DFT results

Task: estimate the HSE result for a H interstitial in rutile O2Ti (P42/mnm) (charge 0, spin 1/2, about C1 symmetry, nucleus: Ti with 6 O at 1.97 to 2.12 Å, with the most spin) (remark: hardly checked against measurements for such a metal; much of the isotropic part may be the PAW potential's error; the orbital term is left out, and may be large).
Answer: isotropic part of the ⁴⁷Ti hyperfine tensor 32.9 MHz